DFT results

| formula | system | functional | remark | result |
|---|---|---|---|---|
| P replacing Si at the interface between C49-TiSi2(010) and Si(001) | sheet concentration of 0.84×10¹⁴ atoms/cm² | r²SCAN | the contact is strongly strained; the reference site may not be converged; an idealized interface; this method failed its lab check | segregation energy (from the interior of Si) -1.60 eV; segregation energy (from the interior of C49-TiSi2) -1.02 eV |
| substitutional In on the Si site at the TiSi(101)/Si(001) interface | sheet concentration of 1.69×10¹⁴ atoms/cm² | r²SCAN | an idealized interface; this method failed its lab check | segregation energy (from the interior of Si) -1.04 eV; segregation energy (from the interior of TiSi) -1.69 eV; partition energy (inside TiSi less inside Si) 0.65 eV; shift of the electron barrier (doped less clean) 0.02 eV |
| Cd-on-Ga or Cd-on-In substitutional defect at the interface of In0.25Ga0.75As on (001) GaAs | sheet concentration of 1.56×10¹⁴ atoms/cm² | HSE | - | segregation energy (from the interior of GaAs) -0.23 eV; segregation energy (from the interior of In0.25Ga0.75As) 0.06 eV; partition energy (inside In0.25Ga0.75As less inside GaAs) -0.28 eV |
| Te replacing As at the interface between In0.25Ga0.75As and the GaAs(001) substrate | sheet concentration of 1.56×10¹⁴ atoms/cm² | r²SCAN | - | segregation energy (from the interior of GaAs) -0.08 eV; segregation energy (from the interior of In0.25Ga0.75As) 0.06 eV; partition energy (inside In0.25Ga0.75As less inside GaAs) -0.14 eV |
| substitutional Al on the Si site at the Er3Si5(0001)/Si(111) interface | sheet concentration of 1.3×10¹⁴ atoms/cm² | r²SCAN | the reference site may not be converged; an idealized interface; this method failed its lab check | segregation energy (from the interior of Si) -0.94 eV; segregation energy (from the interior of Er3Si5) 0.05 eV; partition energy (inside Er3Si5 less inside Si) -0.99 eV |
| TiN(001)/Si(001) interface with Ga substituted for Si | sheet concentration of 0.67×10¹⁴ atoms/cm² | r²SCAN | an idealized interface; this method failed its lab check | segregation energy (from the interior of Si) -1.19 eV; shift of the electron barrier (doped less clean) 0.06 eV |
| H as an interstitial at the interface of SiO2 on Si(001), graded model | 1.69×10¹⁴ per cm² | r²SCAN | another sort of site lies lower; a lone dopant may differ; an idealized interface; this method failed its lab check | segregation energy (from the interior of Si) -0.40 eV; potential step from the dopant (rise of SiO2's bands against Si's) -0.28 eV |
| substitutional In on Ge or Si sites at the Si0.5Ge0.5/Si(110) interface | sheet concentration of 1.19×10¹⁴ atoms/cm² | HSE | the alloy is an ordered stand-in | segregation energy (from the interior of Si) -0.28 eV; segregation energy (from the interior of Si0.5Ge0.5) 0.02 eV; partition energy (inside Si0.5Ge0.5 less inside Si) -0.30 eV |